When the (101) facet of tetragonal Mg4NbRh5 (P4/mmm) (12.2 Å film) is calculated with r²SCAN, the work function φ is 3.73 eV.